First-principles data

With DFT-PBEsol, we obtain for monostrontium ruthenate (SrRuO₃) [No. 221] (using the SrFeO₃ cell parameters) an average nearest-neighbor distance ⟨dNN⟩ of 2.053 angstrom and an average nearest-neighbor distance at the 6-coordinate Ru site of 1.896 angstrom. With DFT-PBE, we obtain for a freestanding sheet of LiCuBr₂ (in-plane uniaxial ε = +0.5%, ⊥ shortest lattice translation) an average nearest-neighbor distance ⟨dNN⟩ of 2.522 angstrom, a thickness between the outermost atoms of 2.785 angstrom, a shortest bond length from Cu to its first coordination sphere of 2.522 angstrom, a longest Cu–X distance (X = first-shell neighbor) of 2.524 angstrom and an in-plane lateral strain of -0.019 %. Calculations on a freestanding sheet of Ga₂TeSe (biaxial strain ε∥ = +2%) with DFT-PBEsol yield an average nearest-neighbor distance ⟨dNN⟩ of 2.517 angstrom, a thickness between the outermost atoms of 4.818 angstrom, a shortest bond length from Se to its first coordination sphere of 2.538 angstrom and a longest Se–X distance (X = first-shell neighbor) of 2.538 angstrom. With DFT-PBEsol, we obtain for In₂GeSiO₇ [No. 8] (using the Sc₂GeSiO₇ cell parameters) an average nearest-neighbor distance ⟨dNN⟩ of 1.749 angstrom and an average nearest-neighbor distance at the 6-coordinate In site of 2.150 angstrom. With DFT-PBEsol, we obtain for NiPdGe [No. 129] (using the IrPdGe cell parameters) an average nearest-neighbor distance ⟨dNN⟩ of 2.469 angstrom and an average nearest-neighbor distance at the 12-coordinate Ni site of 2.702 angstrom. With DFT-PBE, we obtain for PtNi₃GeSi₃ [No. 6] ((010)-plane biaxial strain: +2%, cell clamped out of plane) an average nearest-neighbor distance ⟨dNN⟩ of 2.369 angstrom, a shortest bond length from Pt to its first coordination sphere of 2.403 angstrom and a longest Pt–X distance (X = first-shell neighbor) of 2.906 angstrom. With PBE+D3(BJ), we obtain for CdCuO₂ [No. 11] (using the CdSnO₂ cell parameters) an average nearest-neighbor distance ⟨dNN⟩ of 1.954 angstrom and an average nearest-neighbor distance at the 4-coordinate Cu site of 1.885 angstrom. With DFT-PBE, we obtain for In₆PAs₄Sb [No. 156] (under uniaxial strain of +2.4% in the [0001] direction, other dimensions fixed) an average nearest-neighbor distance ⟨dNN⟩ of 2.694 angstrom, a shortest bond length from As to its first coordination sphere of 2.700 angstrom and a longest As–X distance (X = first-shell neighbor) of 2.725 angstrom. With DFT-PBEsol, we obtain for GaSb [F-43m] (on the lattice of InSb) an average nearest-neighbor distance ⟨dNN⟩ of 2.823 angstrom and an average nearest-neighbor distance at the 4-coordinate Ga site of 2.823 angstrom. Calculations on Hg2AsBr [R3m] (on the lattice of Hg2AsCl) with DFT (LDA) yield an average nearest-neighbor distance ⟨dNN⟩ of 2.595 angstrom and an average nearest-neighbor distance at the 4-coordinate Br site of 2.883 angstrom. With DFT-PBE, we obtain for TaW₂Mo₂ [No. 42] (applied [001]–[100] shear of +2.25%) an average nearest-neighbor distance ⟨dNN⟩ of 2.715 angstrom, a shortest bond length from W to its first coordination sphere of 2.715 angstrom and a longest W–X distance (X = first-shell neighbor) of 3.248 angstrom. Calculations on BaMnAsCl [No. 8] ((001)-plane biaxial strain: +3.6%, cell clamped out of plane) with rev-vdW-DF2 yield an average nearest-neighbor distance ⟨dNN⟩ of 2.713 angstrom, a shortest bond length from As to its first coordination sphere of 2.633 angstrom and a longest As–X distance (X = first-shell neighbor) of 2.702 angstrom.